First-principles data

[HSEsol] triclinic Ag2CdZn3Ga2S8 (space group P1): theoretical energy band gap = 2.55 eV